| Crystal | Case | Functional | Remark | Mean internuclear distance r of the bonds taking part in the stretch [Å] | Longitudinal interatomic force constant (Cartesian IFC) of the bond [eV/Å²] | Contribution of the assigned motion to the band [%] |
|---|---|---|---|---|---|---|
| α-cristobalite SiO₂(101) with a single-silanol density of 4.9 nm⁻² | band of the Si-O stretch of O bonded to Ir and Si (mixed with the rock of CH2 bonded to two C; 2 modes per cell) at the reacting site after the step O-H* + Ir(EtCp)(cod) → O-Ir(cod)* + EtCpH (cod = 1,5-cyclooctadiene), cell covering 1.6 square nanometres | r²SCAN+rVV10 | the product may have lower forms | 1.593 | 30.6 | 31 |